Calculated properties

crystal, symmetry, system, theory, mean radial displacement of the defect's first coordination shell (positive outward) [Å], largest atomic shift in the host crystal [Å]
orthorhombic InN7Sc6, "Immm, no. 71", "neutral Sc vacancy (VSc) (site 3 of 3), 28-atom simulation cell", GGA-PBE, 0.154, 0.162
monoclinic AgAl6, "C2/m, no. 12", "neutral antisite Ag on the Al sublattice (AgAl) (next to 2 Ag and 10 Al), 28-atom simulation cell", GGA-PBEsol, 0.002, 0.041
trigonal CdS2Zn, "P3m1, no. 156", "neutral antisite Cd on the Zn sublattice (CdZn) (site 2 of 2), 32-atom simulation cell", GGA-PBEsol, 0.139, 0.142
AlScInN3, P3m1, "neutral N vacancy (next to 3 In and 3 Sc), 24-atom cell", GGA-PBE, -0.004, 0.069
orthorhombic CdMgO3Zn, "Imm2, no. 44", "neutral Cd vacancy (VCd), 30-atom simulation cell", GGA-PBEsol, 0.102, 0.129
CuPt-ordered AsGa2P, -, "neutral As vacancy (VAs), 28-atom simulation cell", GGA-PBE, -0.229, 0.465
cubic NiSe2 (nickel diselenide), "Pa-3, no. 205", "neutral Ni vacancy (VNi), 24-atom simulation cell", GGA-PBEsol, 0.021, 0.077
orthorhombic NbSi4TaTi2, "Pmmm, no. 47", "neutral antisite Nb on the Si sublattice (NbSi) (site 2 of 2), 32-atom simulation cell", r²SCAN, -0.001, 0.192